Computed values

formula  functional  remark  nearest-neighbour distance to Rh at the saddle point for the most facile hop [Å]  adatom height at the transition state of the easiest hop, relative to the clean surface's outermost atom [Å]  net Bader charge at the saddle point of the lowest-energy hopping path [e]  unsigned Hirshfeld spin moment of the adatom in the transition state for the easiest hop [Bohr magnetons]
single Rh adatom on Rh(111) with 25% of the surface-layer atoms replaced by Pd  DFT-PBEsol  functionals disagree on its spin; the added element's arrangement is assumed  2.34  1.84  0.04  0.34